Task: estimate the PBE+D3 result for SrBiSbO6 in P312.
Answer: effective mass of electrons 0.41 mₑ

Task: estimate the EAM (force field) result for Ta2Ag in P-3m1 (remark: doubtful: it relaxed to a cell whose proportions differ from the given one's by over 8%).
Answer: incompressibility 163 GPa

Q: What does r2SCAN+rVV10 give for Zr₂CS₂ in I4/mmm, #139?
A: The atomic volume is 20.8 Å³/atom.

Task: estimate the r2SCANh result for Hf₂ZrSiO₈ in Amm2, #38.
Answer: theoretical band gap 4.96 eV

Task: estimate the PET-OMat-S (machine-learned potential) result for Hf3ZrO8 in P-4m2 (+1.6% biaxial strain in the (110) plane, other dimensions held).
Answer: E_strain 7.250 meV/atom and average in-plane normal stress (+ tensile, − compressive) 6.083 GPa

Q: What does DFT (PBE) give for Sr₂LaIrO₆ in R-3, #148?
A: The density of states within about 0.2 eV of the Fermi energy is 0.371 states/eV per atom, the DOS spin polarization near EF is -91.53 % and the largest local magnetic moment (spin contribution) is 1.151 μ_B.

Q: What does PBE+U give for Ag₅HgVO₆ in P-31c, #163?
A: The largest local magnetic moment (spin contribution) is 0.000 μ_B.

Task: estimate the DFT (PBE) result for KO₃Br in R3m, #160 (biaxial ε∥ = -3%, (0001) plane).
Answer: strain component in the direction normal to (0001) 3.429 %

Task: estimate the DFT (PBEsol) result for InGaSe₃ in R32, #155.
Answer: density ρ 6.010 g/cc, average nearest-neighbor distance ⟨dNN⟩ 2.610 Å, lattice constant a 6.704 Å and length of lattice vector c 17.95 Å

Q: What does PBE+D3(BJ) give for HfZrSe4 in C2/m?
A: The lattice constant a is 13.73 Å, the b lattice parameter is 3.732 Å, the length of lattice vector c is 6.451 Å, the density ρ is 6.665 g/cc, the average nearest-neighbor distance ⟨dNN⟩ is 2.671 Å and the cell angle beta (conventional cell) is 118.0 degrees.

Q: What does DFT (PBE) give for Ta₂N in P6₃/mmc, #194?
A: The E_f is -0.69 eV per atom.
As measured, Ta2N (phase not stated) has a formation enthalpy of -270.9 kJ/mol, or -0.9359 eV/atom (298 K).

Task: estimate the DFT (PBEsol) result for SnGeSb₄S₈ in Cm, #8 (constrained to the SnGeSb₄Se₈ lattice).
Answer: hole effective mass mh* harmonically averaged over directions 0.445 mₑ

Task: estimate the DFT (PBEsol) result for LaCN2Cl in P21/m (+1.5% biaxial strain in the (001) plane).
Answer: longest center-to-vertex distance in the La coordination polyhedron 2.633 Å and strain component in the direction normal to (001) -1.206 %

Q: What does DFT-LDA give for Ru₃Co in Imm2, #44 (under uniaxial strain of +3% in the [010] direction)?
A: The density of states within about 0.2 eV of the Fermi energy is 1.149 states/eV per atom, the Fermi-surface average of vF is 3.739 10⁵ m/s and the largest local magnetic moment (spin contribution) is 0.000 μ_B.

Task: estimate the DFT (PBE) result for ordered Ge₀.₅Si₀.₅S₂ in I-4, #82 (under uniaxial strain of +1.5% in the [001] direction).
Answer: lowest Γ-point phonon frequency excluding acoustic modes (imaginary reported as negative) 99.34 cm^-1

Q: What does DFT (PBE) give for ThCr2Si2-type LaPd₂As₂ (biaxial ε∥ = -2%, (001) plane)?
A: The lowest Γ-point phonon frequency excluding acoustic modes (imaginary reported as negative) is 60.97 cm^-1.